| Compound | Space group | Theory | Result | expt. |
|---|---|---|---|---|
| InGaSb2 | Pmn21 | DFT (PBE) | compression modulus 40 GPa | - |
| 2H-AsGa | - | vdW-DF-C09 | calculated band gap 0.37 eV | AsGa (phase not stated): band gap 1.42 eV (298 K, direct, high purity) |